Computed values

We ran r²SCAN on orthorhombic Gd2HfS5 (gadolinium hafnium sulfide) in Pnma, no. 62 and found that its formation energy relative to the convex hull is 0.0 meV per atom, its cohesive energy of the solid is 5.81 eV atom⁻¹, its density is 6.59 g cm⁻³ and its formation energy with SOC is -2.158 eV atom⁻¹. When tetragonal intermetallic Ta4WMo in P4/mmm, no. 123 is calculated with r²SCAN, the elastic stiffness C11 is 348 GPa, the elastic stiffness C12 is 169 GPa, the elastic stiffness C13 is 170 GPa, the elastic stiffness C33 is 339 GPa, the elastic stiffness C44 is 45.1 GPa and the elastic stiffness C66 is 43.8 GPa.